Q: What does AM05 give for HfZrMo2Si2 (Pmn21) (remark: doubtful: it includes the strain energy of another functional's geometry)?
A: The excess enthalpy over a mechanical mixture of Pnma HfMoSi and Pnma ZrMoSi is 0.511 meV per atom.